Within ωB97M-V//ωB97X-D3(BJ), the gas-phase fragmentation of LuO⁺ to O⁺ and neutral Lu (remark: not checked against measurements; includes a large, rough spin-orbit shift; an atom's spin-orbit lowering may be too small) is found to have a dissociation energy at 0 K of 13.55 eV.
Within ωB97M-V//ωB97X-D3(BJ), the gas-phase dissociation Mo(MeCp)(CO)2(NO)⁻ → Mo(MeCp)(CO)(NO)⁻ + CO (remark: not checked against measurements) is found to have a dissociation energy at 0 K of 1.38 eV.
the gas-phase fragmentation [BFI2]⁺ (rearranged structure) → [BI2]⁺ + F was studied in ωB97M-V//ωB97X-D3(BJ) (remark: not checked against measurements), where its dissociation energy at 0 K equals 4.16 eV.
Within ωB97M-V//ωB97X-D3(BJ), the gas-phase unimolecular decomposition of the Sc(SH)2 cation to the Sc(SH) cation and neutral SH (remark: not checked against measurements) is found to have a dissociation energy at 0 K of 3.29 eV.
the gas-phase dissociation Zr(NH2)(NMe2)⁻ → Zr(NMe2) + NH2⁻ was studied in ωB97M-V//ωB97X-D3(BJ) (remark: not checked against measurements; a ground state's spin is unsure), where its dissociation energy at 0 K equals 4.03 eV.
Within ωB97M-V//ωB97X-D3(BJ), the gas-phase dissociation WO2Et2⁺ (rearranged) → W(O)Et2 + O⁺ (remark: not checked against measurements; a ground state's spin is unsure) is found to have a dissociation energy at 0 K of 11.84 eV.
Within ωB97M-V//ωB97X-D3(BJ), formation of the GaH2⁻ product ion from gas-phase GaH2(NiPr2)⁻ by NiPr2 loss (remark: not checked against measurements; the ion is at best metastable) is found to have a dissociation energy at 0 K of 2.14 eV.
Within ωB97M-V//ωB97X-D3(BJ), the gas-phase dissociation Mo(NtBu)H2⁺ → MoH2⁺ (rearranged) + NtBu (remark: not checked against measurements; unsure, as CCSD(T) disagrees) is found to have a dissociation energy at 0 K of 4.54 eV.
the gas-phase fragmentation of SiH2Cl⁺ to Cl⁺ and neutral SiH2 was studied in ωB97M-V//ωB97X-D3(BJ) (remark: not checked against measurements), where its dissociation energy at 0 K equals 8.84 eV.
the gas-phase unimolecular decomposition of the GeF(OH)3 cation to the GeF(OH)2 cation and neutral OH was studied in ωB97M-V//ωB97X-D3(BJ) (remark: not checked against measurements), where its dissociation energy at 0 K equals 1.42 eV.
the gas-phase dissociation GeH2(iPr)⁻ → GeH2⁻ + iPr was studied in ωB97M-V//ωB97X-D3(BJ) (remark: not checked against measurements), where its dissociation energy at 0 K equals 2.30 eV.
Within ωB97M-V//ωB97X-D3(BJ), gas-phase elimination of atomic chlorine from BHFCl⁺ yielding BHF⁺ (remark: not checked against measurements) is found to have a dissociation energy at 0 K of 1.29 eV.